Simulation summary

1. rock-salt lithium bromide: PBEsol Hill shear modulus 19.13 GPa, Young's modulus (Voigt–Reuss–Hill average) 47.04 GPa, elastic constant C$_{11}$ 52.97 GPa, elastic constant C$_{12}$ 17.00 GPa, elastic constant C$_{44}$ 19.94 GPa, maximum zone-centre vibrational frequency of the computational cell 205.9 cm⁻¹ [experimental value: shear modulus = 15.02 GPa (NaCl structure, polycrystal, 298 K, Voigt-Reuss-Hill average of single-crystal constants, from single-crystal elastic constants), Young's modulus = 37.67 GPa (NaCl structure, polycrystal, 298 K, Voigt-Reuss-Hill average of single-crystal constants, from single-crystal elastic constants), C11 = 39.4 GPa (single crystal, 298 K), C12 = 19.07 GPa (B1, single crystal, 298 K, adiabatic), C44 = 18.85 GPa (NaCl type, single crystal, 300 K, adiabatic)]
2. Zn$_{2}$RbBO$_{3}$Cl$_{2}$ [R32, rhombohedral]: SevenNet-0 (machine-learned potential) Hill shear modulus 10.51 GPa, Young's modulus (Voigt–Reuss–Hill average) 27.59 GPa, elastic constant C$_{11}$ 77.67 GPa, elastic constant C$_{12}$ 33.54 GPa, elastic constant C$_{13}$ 15.16 GPa, elastic constant C$_{33}$ 15.93 GPa
3. Ga$_{6}$PtRhLa$_{2}$ [Amm2, orthorhombic]: PET-OMAD-S (machine-learned potential) Hill shear modulus 26.42 GPa, Young's modulus (Voigt–Reuss–Hill average) 72.12 GPa, maximum zone-centre vibrational frequency of the computational cell 250.3 cm⁻¹, alloy formation enthalpy from the I4mm parent compounds LaPtGa$_{3}$ and LaRhGa$_{3}$ -1.954 meV/atom, Poisson's ratio (Hill) 0.365, v$_{L}$ (polycrystal) 3.818 km/s
4. GaCuBr$_{4}$ [I-4, tetragonal]: PET-OMAD-S+D3(BJ) (machine-learned potential) Hill shear modulus 10.30 GPa, Young's modulus (Voigt–Reuss–Hill average) 26.22 GPa, elastic constant C$_{11}$ 25.66 GPa, elastic constant C$_{12}$ 12.78 GPa, elastic constant C$_{13}$ 16.81 GPa, elastic constant C$_{33}$ 31.56 GPa